DFT results

We ran PBEsol+DMFT on a Nb-on-Ti substitution in rhombohedral AlCoPtTi [R3m] (1-in-8 replacement) and found that its largest lasting moment of a d shell in the paramagnet is 1.292 μB and its largest instantaneous moment of a d shell is 1.707 μB.
We ran PBEsol+DMFT on hexagonal AlMn6Sn5Zr [P-6m2] and found that its largest lasting moment of a d shell in the paramagnet is 2.213 μB and its largest instantaneous moment of a d shell is 2.791 μB.
When a Hf-on-Sc substitution in orthorhombic GeRhSc [Pnma] (1-in-8 replacement) is calculated with PBEsol+DMFT, the largest lasting moment of a d shell in the paramagnet is 0.062 μB and the largest instantaneous moment of a d shell is 1.200 μB.
When a neutral Pd vacancy (next to 8 Pd and 4 Sb) in tetragonal Pd6SbV [P4/mmm] (32-atom simulation cell) is calculated with PBEsol+DMFT, the largest lasting moment of a d shell in the paramagnet is 2.010 μB and the largest instantaneous moment of a d shell is 2.587 μB.